Computed values

## Sc5Te2 (C2/m, #12)
r2SCAN+rVV10 results
⟨γ⟩_Wulff: 1.038 J/m²
dominant facet family's share of the equilibrium crystal shape (ECS) area: 18 %
flatness of the equilibrium crystal shape: 1.11
elongation of the equilibrium crystal shape: 1
Wulff shape sphericity Ψ: 0.94
energy of formation of a 5 nm nanocrystal: -0.544 eV per atom

## Ti7RuS24 (Cm, #8)
HSE06 results
calculated band-gap energy: 1.42 eV

## Al4Si (I4/m, #87), (101)-oriented surface
r²SCAN results
E_surf: 0.87 J/m²

## InSbTe3 (R3m, #160)
r2SCAN+rVV10 results
magnetic moment: 0.00 Bohr magnetons per atom

## Be16Si16BiAs31 (C2, #5)
HSEsol results
calculated Eg (with SOC): 1.27 eV
mass per unit volume: 4.33 g/cm3
signed distance to the hull of all other phases (positive above): 16 meV per atom

## ThRh5As2 (Immm, #71)
r²SCAN results
magnetic moment: 0.00 Bohr magnetons per atom

## Hf5Ga3 (P63/mcm, #193), point defect O(i)
r²SCAN results
Eb of one added O atom: 5.71 eV
relaxation volume of one O interstitial: -3.6 Å^3
M_tot(host cell + one O atom) − M_tot(host cell): -1.39 μB

## Pt2InSn (P63/mmc, #194)
r²SCAN results
calculated band-gap energy: 0.00 eV

## Co2NbGa (P4/mmm)
r2SCAN+rVV10 results
compression modulus: 196 GPa

## Sr2Mg(BO3)2 (C2/m)
r²SCAN results
compression modulus: 109 GPa

## Mo15N16 (Cm)
r²SCAN results
adsorption energy E_ads of H at the r2SCAN level: -0.93 eV
E_ads of OH (r2SCAN): -1.84 eV
r²SCAN adsorption energy difference ΔE_H − ΔE_OH: 0.91 eV

## La9Ni5O19 (Fmm2, #42)
r2SCAN, with faces that a learned potential relaxed and DFT didn't results
E_form of a 5 nm particle from MLFF-relaxed slabs not re-relaxed in DFT: -2.700 eV per atom

## NbMoSi4 (P2, #3)
r²SCAN results
mass per unit volume: 5.99 g/cm3
signed distance to the hull of all other phases (positive above): 29 meV per atom
cohesion energy: 5.60 eV per atom
density of states at the Fermi energy: 0.28 per eV per atom

## Hf4ZrC4 (P-1)
r²SCAN results
average volume per atom: 14.0 A^3/atom

## PbCrO(BO3) (Pnma)
r2SCAN+rVV10 results
calculated band-gap energy: 2.04 eV

## As4Se4 (P21/c, #14)
HSE06+D3 results
calculated Eg^dir: 1.90 eV
calculated Eg (with SOC): 1.49 eV
mass per unit volume: 5.23 g/cm3
signed distance to the hull of all other phases (positive above): 16 meV per atom
measured: density 4.811 g/cm³ (monoclinic); As4Se4 (amorphous): optical gap 1.55 eV (298 K, photon energy where absorption coefficient is about 8 cm-1, optical transmission)

## Mg2Si (Fm-3m, #225)
the study of doping limits (r2SCAN, against HSE06's band edges) results
n-type dopability limit below the conduction-band minimum (CBM): -0.748 eV
p-type doping limit relative to the valence band maximum: -0.32 eV

## In2V2O7 (C2/m, #12)
r2SCAN+rVV10 results
average volume per atom: 13.2 A^3/atom

## MgPd5Te (P4/mmm, #123), (001)-oriented surface
RPBE results
Ead of H using RPBE: -0.58 eV
Ead of S using RPBE: -1.477 eV
difference in energy of adsorption (H minus S) at the GGA-RPBE level: 0.90 eV

## Sr2YSbO6 (P21/c, #14)
r2SCAN+rVV10 results
elongation of the equilibrium crystal shape: 1.01
flatness of the equilibrium crystal shape: 1.01
dominant facet family's share of the equilibrium crystal shape (ECS) area: 27 %
⟨γ⟩_Wulff: 1.493 J/m²
energy of formation of a 5 nm nanocrystal: -2.847 eV per atom
Wulff shape sphericity Ψ: 0.93

## Gd2Co2Al (Immm, #71)
r²SCAN results
maximum local moment m_max: 7.27 μB
magnetisation μ0M: 1.58 T
abs((N_↑ − N_↓)/(N_↑ + N_↓)) at EF: 31 %

## orthorhombic AgInS2
HSE06 results
calculated band-gap energy: 1.66 eV
measured: band gap 1.96 eV (orthorhombic, single crystal)

## HgCd4Te5 (R3m, #160), point defect Mg(i)
r2SCAN+rVV10 results
remark: with one Hg atom pushed out of its site, with the framework broken
Eb of one added Mg atom: 0.37 eV

## Bi3AlS6 (P21/m, #11)
r2SCAN+rVV10 results
compression modulus: 26 GPa